DFT results

Compound; Functional; Remark; Result
single Hf adatom at a close-packed step of fcc Co(100); transition-state theory on r2SCAN+rVV10 with RPBE's prefactor; "this method missed its lab check on barriers; the adatom is metastable, as it's lower once it enters or rearranges the surface; only a scale, as the barrier is under 3 kT"; edge-diffusion jump rate per path along the base of the step at 400 °C 6.5e+10 s⁻¹
a single Bi adatom at an A step (with a square microfacet) of Al(111); transition-state theory on PBEsol with r2SCAN+rVV10's prefactor; the same calculation in r2SCAN+rVV10 missed its lab check on barriers; "edge-diffusion jump rate per path along the base of the step at 25 °C 5.7e+06 s⁻¹; edge-diffusion jump rate per path along the base of the step at 100 °C 7e+07 s⁻¹; edge-diffusion jump rate per path along the base of the step at 250 °C 1.2e+09 s⁻¹; edge-diffusion jump rate per path along the base of the step at 400 °C 5.9e+09 s⁻¹"
lone Ti adatom at a step of Ta(110) whose edge runs along a close-packed row; transition-state theory on PBEsol; "the same calculation in r2SCAN+rVV10 missed its lab check on barriers; functionals disagree on its spin"; "edge-diffusion jump rate per path along the base of the step at 25 °C 5.3e+06 s⁻¹; edge-diffusion jump rate per path along the base of the step at 100 °C 7.7e+07 s⁻¹; edge-diffusion jump rate per path along the base of the step at 250 °C 1.6e+09 s⁻¹; edge-diffusion jump rate per path along the base of the step at 400 °C 8.6e+09 s⁻¹"
lone Bi adatom at a step of Ni(100) whose edge runs along a close-packed row; transition-state theory on RPBE; the same calculation in r2SCAN+rVV10 missed its lab check on barriers; "edge-diffusion jump rate per path along the base of the step at 25 °C 3.1e+07 s⁻¹; edge-diffusion jump rate per path along the base of the step at 100 °C 2.8e+08 s⁻¹; edge-diffusion jump rate per path along the base of the step at 250 °C 3.3e+09 s⁻¹; edge-diffusion jump rate per path along the base of the step at 400 °C 1.3e+10 s⁻¹"
lone Zn adatom at a step of W(110) whose edge runs along a close-packed row; transition-state theory on r2SCAN+rVV10; "this method missed its lab check on barriers; the slab's magnetism may be an artefact"; "edge-diffusion jump rate per path along the base of the step at 25 °C 1e+06 s⁻¹; edge-diffusion jump rate per path along the base of the step at 100 °C 2e+07 s⁻¹; edge-diffusion jump rate per path along the base of the step at 250 °C 5.9e+08 s⁻¹; edge-diffusion jump rate per path along the base of the step at 400 °C 3.9e+09 s⁻¹"
a single Al adatom at a B step (with a triangular microfacet) of Ir(111); transition-state theory on RPBE with r2SCAN+rVV10's prefactor; the same calculation in r2SCAN+rVV10 missed its lab check on barriers; "edge-diffusion jump rate per path along the base of the step at 25 °C 1.7e+08 s⁻¹; edge-diffusion jump rate per path along the base of the step at 100 °C 1.2e+09 s⁻¹; edge-diffusion jump rate per path along the base of the step at 250 °C 1.1e+10 s⁻¹; edge-diffusion jump rate per path along the base of the step at 400 °C 3.8e+10 s⁻¹"
single W atom adsorbed at the B step edge (triangular microfacet) of Os(0001); transition-state theory on r2SCAN+rVV10; this method missed its lab check on barriers; "edge-diffusion jump rate per path along the base of the step at 25 °C 1.4e-07 s⁻¹; edge-diffusion jump rate per path along the base of the step at 100 °C 0.00095 s⁻¹; edge-diffusion jump rate per path along the base of the step at 250 °C 23 s⁻¹; edge-diffusion jump rate per path along the base of the step at 400 °C 6000 s⁻¹"
single Zn atom adsorbed at the B step edge (triangular microfacet) of Au(111); transition-state theory on r2SCAN+rVV10; this method missed its lab check on barriers; "edge-diffusion jump rate per path along the base of the step at 25 °C 9.6e+09 s⁻¹; edge-diffusion jump rate per path along the base of the step at 100 °C 2.8e+10 s⁻¹; edge-diffusion jump rate per path along the base of the step at 250 °C 9.4e+10 s⁻¹"